Calculated properties

compound  space group  system  functional  remark  result
Bi2SSe2(010) surface  Pnma  slab thickness = 8.1 Å  r2SCAN+D3(BJ)-ATM  -  ionization potential 5.80 eV
NbS4Te4W3  Pm  Cl_{S} (site 2 of 4), sublattice concentration 1/8  HSE06+D3(BJ)  -  density of states within about 0.4 eV of the Fermi level 0.247 states/eV per atom
Cu2La(110) surface  I41/amd  slab thickness = 12.7 Å  DFT (LDA)  -  density of states within about 0.2 eV of the Fermi level 0.709 states/eV per atom
AsGaIn5P5  Pmm2  neutral Va_{In} (site 3 of 5), vs. pure elements, 24 atoms/cell  PET-OMat-S (machine-learned potential)  -  defect formation energy 3.93 eV
Nb3WMo2  Cm  (010) surface, 6.4 Å film  optB88-vdW  -  density of states within about 0.2 eV of the Fermi level 1.113 states/eV per atom
GdTlSe2  R-3m  -  LDA+U+SOC  -  net moment 1.74 μB per atom
CoPt4  I4/mmm  neutral Va_{Co}, Co-rich environment, 25 atoms per supercell  DFT-HSE06  doubtful: it includes the strain energy of another functional's geometry  defect formation energy 2.62 eV
ClHORb2  P21/m  -  DFT-PBEsol  -  volume 23.5 Å³ per atom